First-principles data

Crystal  Symmetry  Method  Remark  Formation energy [eV per atom]
Ru3Mo2Ti  P4/mmm  HSE06 hybrid DFT  doubtful: it includes the strain energy of another functional's geometry  -0.19
ReZrS4  Cm  HSE06+D3(BJ)  -  -1.17
Ni2Sn  P4/nmm  MACE-MPA-0 (machine-learned potential)  -  -0.15
CaLi2OSe  P4/mmm  MS-PBEl  -  -1.87
Zn3IrLa4  P4/mmm  BEEF-vdW  -  -0.45
PtNiCo4Fe6  C2/m  rVV10  doubtful: it includes the strain energy of another functional's geometry  0.02
Ga2CaSiPN3  Cm  OFR2  -  -0.71
Zr3Mn3Co3SiGe2  Imm2  DFT-LDA  doubtful: it includes the strain energy of another functional's geometry  -0.34